Simulation summary

Q: What does r²SCAN give for an O atom (bonded to 1 In, 1 Ga and 1 Zn; 2.96 Å from the defect) at an O vacancy holding one H (charge -1; as H on metal; the missing O was bonded to 1 Ga and 2 Zn; nearest metals Zn at 1.8 Å, Zn at 2.5 Å, Ga at 2.7 Å, Zn at 3.4 Å and Ga at 3.8 Å) in amorphous InGaZnO4 of low density (5.53 g/cm³) (remark: such values missed their lab check; a learned potential made the glass; metals trap two of the electrons, and in HSE06 such forms are almost never as stable as charge +1)?
A: The C_Q(¹⁷O) is 3.59 MHz and the quadrupolar asymmetry parameter η_Q is 0.72.